Simulation summary

According to GGA-PBEsol, a (110) film of MnFeAl2 (about 8 Å thick, with V for the outermost Al) (remark: doubtful) has a work function Φ of 5.07 eV. According to OFR2, Te substituting for Cl in KO2Cl [Cmcm] (1 in 8) has a total spin moment per cell of 1 Bohr magnetons and a largest on-site spin moment of 0.261 Bohr magnetons. At the r²SCAN level, the NTi₂(101̄0) surface [#162] (11.8 Å film) shows an E_surf of 2.44 J/m². At the r²SCAN level, Au₂SbSn₂ [#36] shows a ΔHf of -0.03 eV atom⁻¹. According to r²SCAN+SOC, a Sr atom occupying a Ba lattice site in BaCuIr [#12] (1 in 12) has an electronic density of states near the Fermi level (within about 0.4 eV) of 0.453 states/eV per atom. At the PET-OMat-S (machine-learned potential) level, the NiO₄Ta(110) surface [#109] (7.0 Å film) shows an E_surf of 0.78 J/m². At the GGA-PBEsol level, the Cl₄K₂Ni(100) surface [#139] (11.8 Å film) (remark: doubtful) shows a work function Φ of 4.90 eV. At the HSE level, the CSiV₃(001) surface [#62] (5.6 Å film) shows a work function Φ of 4.20 eV. At the HSE level, the AlBTa(001) surface [#63] (4.6 Å film) shows a work function Φ of 4.15 eV. According to HSE, the neutral Ba vacancy in Au₃Ba₂Ga₄In [#115] (30-atom cell) has an electronic density of states near the Fermi level (within about 0.4 eV) of 0.432 states/eV per atom. According to r²SCAN-L, In substituting for Ir in L12 TiIr3 [Pm-3m] (1 in 24) has an electronic density of states near the Fermi level (within about 0.4 eV) of 0.689 states/eV per atom. At the WC level, Nb₁₈S₁₇Se [#160] shows an electronic density of states near the Fermi level (within about 0.4 eV) of 0.614 states/eV per atom.